Simulation summary

At the r2SCAN level, Sc2Hf3 (space group Cmcm) shows a net magnetic moment μ of 0.00 μB/atom.
According to r2SCAN, Cs4SrHgF8 (space group P4/mbm) has a net magnetic moment μ of 0.00 μB/atom.
At the r2SCAN level, TiV2O7 (space group C2/m) shows a net magnetic moment μ of 0.00 μB/atom.
According to PBEsol, CaY4AgSiBi (space group Fmmm) has a net magnetic moment μ of 0.00 μB/atom.
At the r2SCAN+D4 level, Li4Pt(C6H4O2N)(C6H4O3N)3·4H2O (space group P1) shows a net magnetic moment μ of 0.00 μB/atom.
At the r2SCAN+D4 level, RaBON (space group R-3c) shows a net magnetic moment μ of 0.00 μB/atom.
At the r2SCAN level, KGeTaO5 (space group Pna2_1) shows a net magnetic moment μ of 0.00 μB/atom.
At the r2SCAN level, Li2Al2W3TeO16 (space group Cmm2) shows a net magnetic moment μ of 0.00 μB/atom.